Calculations on the (001) Cr1 Ga5 Ti6 surface in Immm, No. 71 (18.0 Å thick layer) with r²SCAN yield a density of states within about 0.2 eV of the Fermi level of 0.901 states/eV per atom. Calculations on a substitutional Fe impurity at the Pb site in beta-lead(IV) oxide (1 out of 8) with r²SCAN (remark: doubtful: the moment doesn't fit the electron count, so bands are partly filled on this k-mesh) yield a net spin moment of the cell of 2.741 μB and a largest spin moment on one atom of 2.569 μB.